First-principles data

Calculations on Ca$_{2}$O$_{8}$Zr$_{3}$ (C2/m) with r2SCAN yield a ΔE$_{f}$ of -3.57 eV atom⁻¹.
Calculations on LuGG garnet with r2SCAN yield a shear modulus of 92 GPa and a Young's modulus (Y) of 237 GPa.
Calculations on O$_{25}$SiV$_{9}$ (P$\bar{1}$) with r2SCAN+U (remark: the magnetic order is undecided) yield a net magnetization of 0.03 μB/atom.
With r2SCAN, we obtain for Au$_{2}$Cu$_{9}$Ge (P4/mmm) a specific surface energy of the easiest face in its most favourable termination of 1.17 J/m^2 and a work function Φ for the most stable facet and termination of 4.74 eV.
Calculations on Ba11Ga9C60 (Amm2) with r2SCAN+rVV10 yield a ΔE$_{f}$ of -0.16 eV atom⁻¹.
Calculations on BiInPbSn$_{6}$Te$_{9}$ (P3) with r2SCAN yield a calculated density of 6.64 g/cc, a decomposition energy (negative if stable) of 26 meV/atom and an atomisation energy per atom of 2.92 eV atom⁻¹.
Calculations on Mg$_{6}$O$_{7}$ (P$\bar{3}$m1) with r2SCAN yield a calculated density of 3.50 g/cc, a decomposition energy (negative if stable) of 63 meV/atom and an atomisation energy per atom of 5.00 eV atom⁻¹.
Calculations on IKMn$_{15}$Se$_{15}$ (Cm) with HSE06 yield a largest local moment of 4.39 μB, a net magnetization of 0.00 T and a FM stabilisation energy against the most favourable competing order of -80 meV per magnetic atom.
With r2SCAN, we obtain for IrO$_{4}$Pd (P2/m) a largest local moment of 0.43 μB, a net magnetization of 0.00 T, an absolute value of the spin polarization at E$_{F}$ of 0.00 % and a FM stabilisation energy against the most favourable competing order of -33 meV per magnetic atom.
Calculations on the (331) surface plane of GaRuSc$_{2}$ (Fm$\bar{3}$m) with r2SCAN yield an E$_{surf}$ of 1.61 J/m^2.
Calculations on the (114) surface plane of PtZn$_{3}$ (I4/mmm) with r2SCAN yield an E$_{surf}$ of 1.01 J/m^2.
With r2SCAN, we obtain for CaPd$_{3}$ (P6$_{3}$/mmc) a net magnetization of 0.00 μB/atom.
With r2SCAN+rVV10, we obtain for scandium tellurate (P321) a calculated density of 4.92 g/cc, a decomposition energy (negative if stable) of -72 meV/atom and an atomisation energy per atom of 5.88 eV atom⁻¹.
Calculations on FGa$_{3}$O$_{4}$ (C2/m) with G0W0@r2SCAN yield a calculated E$_{g}$ (G0W0) of 4.82 eV.
Calculations on Al$_{3}$GaN$_{4}$ (P6$_{3}$mc) with rev-vdW-DF2 yield a calculated density of 3.96 g/cc and a decomposition energy (negative if stable) of 3 meV/atom.
Calculations on Bi$_{3}$NbO$_{7}$ (C222$_{1}$) with r2SCAN yield a net magnetization of 0.00 μB/atom.
Calculations on the (110) surface plane of Al$_{6}$Ca$_{2}$O$_{11}$ (P4$_{2}$/mnm) with r2SCAN yield an E$_{surf}$ of 2.01 J/m^2.
Calculations on AuBe5-type Ni$_{5}$Zr with r2SCAN yield a net magnetization of 0.26 μB/atom.
With r2SCAN, we obtain for the (001) surface plane of Hf$_{2}$Re (Cmcm) an E$_{surf}$ of 2.28 J/m^2.
Calculations on Cd$_{2}$Sb$_{2}$Sr (P$\bar{3}$m1) with r2SCAN+rVV10 yield a net magnetization of 0.00 μB/atom.
With PBE0, we obtain for Sr23AgZr4O32 (Cmmm) (remark: the magnetic order is undecided) a largest local moment of 0.36 μB and a net magnetization of 0.01 T.
Calculations on Mn3Co2Si3 (P63/mcm) with r2SCAN yield a net magnetization of 1.29 μB/atom.
Calculations on downeyite (selenium(IV) oxide) with HSE06 yield a calculated E$_{g}$^dir of 5.34 eV.
With r2SCAN+rVV10, we obtain for Ba$_{4}$K$_{2}$O$_{5}$ (R$\bar{3}$m) a ΔE$_{f}$ of -2.34 eV atom⁻¹.